Calculated properties

## NiNb4Si (space group P4/mcc)
r2SCAN results
superconducting energy gap: 0.60 meV
superconducting gap spread: 34 %
London penetration depth λ_L: 91 nm
coherence length: 48 nm
phonon-enhanced Sommerfeld coefficient: 21 mJ/(K² mol of formula units)
density of states at the Fermi level for both spins: 0.93 per eV per atom

## IrAuF6 (space group P-1)
r2SCAN and HSE06 results
static dielectric constant κ: 7

## Hf4BN3 (space group Pm-3m)
r2SCAN results
plasma frequency: 5.8 eV
Fermi velocity v_F (rms): 0.77 ×10⁶ m/s
ħω_ln: 26 meV
Allen–Dynes root-mean-square phonon frequency ω_2: 41 meV
electron-phonon coupling constant λ times mean square phonon energy: 1000 meV²
phonon energy ħω where cumulative λ(ω) reaches λ/2: 20 meV

## CdAg2SiSe4 (space group I-42m)
r2SCAN + SOC results
remark: The undoped crystal's own electrons and holes change the coefficient by 10 μV/K or more up to 10¹⁹ per cm³ at 900 K, and the second set's often at heavier doping and lower temperature too. Those values hang on the gap, and on giving electrons and holes the same relaxation time. r2SCAN usually makes a gap too narrow. HSE06 gives these bands a gap of 1.40 eV
intrinsic σ/τ along the a axis at 600 K: 0.0027 ×10¹⁸ per Ω m s
intrinsic σ/τ along the a axis at 900 K: 0.066 ×10¹⁸ per Ω m s
intrinsic c-axis conductivity normalised by the relaxation time τ at 600 K: 0.0019 ×10¹⁸ per Ω m s
intrinsic c-axis conductivity normalised by the relaxation time τ at 900 K: 0.049 ×10¹⁸ per Ω m s

## Mg3Nb6O11 (space group P-3m1)
r2SCAN results
vibrational free energy F_vib at T = 50 K: 69 meV/atom
vibrational free energy F_vib at T = 100 K: 68 meV/atom
vibrational free energy F_vib at T = 200 K: 62 meV/atom
vibrational free energy F_vib at T = 298 K: 49 meV/atom
vibrational free energy F_vib at T = 600 K: -27 meV/atom
vibrational free energy F_vib at T = 1000 K: -184 meV/atom

## chalcopyrite MgGeAs2
r2SCAN results
dimensionless Fröhlich coupling strength for electrons: 0.110
polaronic binding energy of a conduction electron: 4.1 meV
conduction-band polaron mass: 0.11 m_e
Fröhlich α (holes): 0.181
hole-polaron binding energy E_b: 6.8 meV
average LO phonon energy: 37 meV

## SnCdAsP (space group Cc)
r2SCAN and r2SCAN+rVV10 results
ion-clamped dielectric constant: 12.3
vibrational part of the static dielectric constant: 2.71
refr. index: 3.51
optical anisotropy Δn: 0.092
sub-bandgap reflectance: 0.309
electronic polarisability: 20.0 Å³ per formula unit

## Al2SbP (space group P-4m2), p-type transport
r2SCAN + SOC results
remark: The undoped crystal's own electrons and holes change the coefficient by 10 μV/K or more up to 10¹⁸ per cm³ at 900 K, and the second set's often at heavier doping and lower temperature too. Those values hang on the gap, and on giving electrons and holes the same relaxation time. r2SCAN usually makes a gap too narrow. HSE06 gives these bands a gap of 1.05 eV
thermopower at room temperature for a doping level of 1e+18 cm⁻³: 359 μV K⁻¹
thermopower at room temperature for a doping level of 1e+19 cm⁻³: 187 μV K⁻¹
thermopower at room temperature for a doping level of 1e+20 cm⁻³: 101 μV K⁻¹
thermopower at room temperature for a doping level of 1e+21 cm⁻³: 54 μV K⁻¹

## FeRbS2 (space group C2/c), at 600 K
r2SCAN+rVV10 results
lattice thermal conductivity (k_L): 1.0 W m-1 K-1
phonon thermal conductivity of the isotopically pure crystal: 1.0 W m-1 K-1
κ_lat (grain size 100 nm): 0.95 W m-1 K-1
lattice thermal diffusivity: 0.65 mm²/s
constant-volume volumetric heat capacity ρc_v: 1.55 MJ/(m³ K)
heat-capacity-weighted anharmonic linewidth-to-frequency ratio in percent: 6.5

## SnCaBa (space group Pnma)
r2SCAN + SOC results
remark: The undoped crystal's own electrons and holes change the coefficient by 10 μV/K or more up to 10¹⁹ per cm³ at 600 K and up to 10²⁰ at 900 K, and the second set's often at heavier doping and lower temperature too. Those values, of which some even have their sign reversed, hang on the gap, and on giving electrons and holes the same relaxation time. r2SCAN usually makes a gap too narrow. HSE06 gives these bands a gap of 0.57 eV
intrinsic c-axis conductivity normalised by the relaxation time τ at room temperature: 0.00013 ×10¹⁸ per Ω m s
intrinsic c-axis conductivity normalised by the relaxation time τ at 600 K: 0.032 ×10¹⁸ per Ω m s
intrinsic c-axis conductivity normalised by the relaxation time τ at 900 K: 0.25 ×10¹⁸ per Ω m s

## Mn2YO5 (space group Pbam)
r2SCAN+U results
a-axis thermal pressure coefficient at room temperature: 3.5 MPa/K
compressive thermal stress along b per unit temperature rise in a fixed cell at room temperature: 3.1 MPa/K
thermal pressure coefficient along the c axis at room temperature: 3.7 MPa/K

## TiBaOF4 (space group Pbcm)
r2SCAN results
band center of the strongest IR absorption: 512 cm⁻¹
infrared intensity I_IR of the strongest IR-active phonon: 1197 km/mol
ΣI_IR: 4739 km/mol
highest LO frequency of the IR-active modes: 860 cm⁻¹